Calculated properties

transition-state theory on r2SCAN+rVV10 run on clean W(110) surface, bis(ethylcyclopentadienyl)ruthenium adsorbed on a full inhibitor layer of trimethoxy(propyl)silane (bound by Si(nPr)(OMe)3 → SiC5H13O2* + CH2O* + ½ H2; 2.0 per nm²), less one molecule per cell,, 1.48 nm² slab cell, gas phase at 10 Pa (remark: not checked against measurements; the reference layer relaxed to a lower form; with estimated vibrations) finished: log10(θ) at adsorption-desorption equilibrium for the intact molecule, 250 °C, reactions ignored = 0.0
transition-state theory on r2SCAN+rVV10 run on amorphous TiO2 with 4.1 OH per nm², MoO2Cl2 adsorbed on a full inhibitor layer of butylphosphonic acid (bound by BuPO3H2 + OH* → PC4H10O3* + H2O; 3.4 per nm²), less one molecule per cell,, 1.46 nm² cell, gas at 10 Pa (remark: not checked against measurements; one patch of a glass that a learned potential made; the reference layer relaxed to a lower form; with estimated vibrations) finished: log10(θ) at adsorption-desorption equilibrium for the intact molecule, 400 °C, reactions ignored = -7.3
transition-state theory on rev-vdW-DF2//r2SCAN+rVV10 run on clean Mo(110) surface, pinacolborane adsorbed, 1.12 nm² slab cell, gas phase at 10 Pa (remark: this method missed its lab check on desorption) finished: log10(θ) at adsorption-desorption equilibrium for the intact molecule, 250 °C, reactions ignored = 0.0
transition-state theory on HSE06-D3(BJ)//r2SCAN+rVV10 run on methylated amorphous SiO2 (a model of SiOCH), with 2.8 Si-CH3 and 1.4 OH per nm², SnCl4 adsorbed, 1.45 nm² cell, gas at 10 Pa (remark: not checked against measurements; one patch of a glass that a learned potential made; the slab may have a lower form) finished: log10(θ) at adsorption-desorption equilibrium for the intact molecule, 250 °C, reactions ignored = -7.3
transition-state theory on rev-vdW-DF2//r2SCAN+rVV10 run on clean Cu(111) surface, tetrakis(dimethylamido)hafnium adsorbed on a full inhibitor layer of 1,2,4-triazole (bound by triazole → C2H2N3* + ½ H2; 5.4 per nm²), 1.48 nm² slab cell, gas phase at 10 Pa (remark: not checked against measurements; with estimated vibrations) finished: log10(θ) at adsorption-desorption equilibrium for the intact molecule, 250 °C, reactions ignored = -2.1
transition-state theory on rev-vdW-DF2//r2SCAN+rVV10 run on clean Ru(0001) surface, tricarbonyl(2,3-dimethylbutadiene)ruthenium adsorbed on a full inhibitor layer of bis(dimethylamino)dimethylsilane (bound by SiMe2(NMe2)2 → SiC6H17N2* + ½ H2; 1.9 per nm²), 1.57 nm² slab cell, gas phase at 10 Pa (remark: not checked against measurements; with estimated vibrations) finished: log10(θ) at adsorption-desorption equilibrium for the intact molecule, 250 °C, reactions ignored = -11.1
transition-state theory on optB88-vdW//r2SCAN+rVV10 run on hydroxylated monoclinic HfO2(-111), with 2.3 terminal OH and 2.3 bridging OH per nm², MoO2Cl2 adsorbed, 1.31 nm² cell, gas at 10 Pa (remark: not checked against measurements) finished: log10(θ) at adsorption-desorption equilibrium for the intact molecule, 250 °C, reactions ignored = 0.0
transition-state theory on r2SCAN+rVV10 run on hydroxylated m-ZrO₂(1̄11) with 4.5 × 10¹⁴ bridging OH/cm², butanethiol adsorbed, 1.33 nm² slab cell, gas phase at 10 Pa (remark: not checked against measurements; includes a rearrangement of the surface) finished: log10(θ) at adsorption-desorption equilibrium for the intact molecule, 250 °C, reactions ignored = -3.2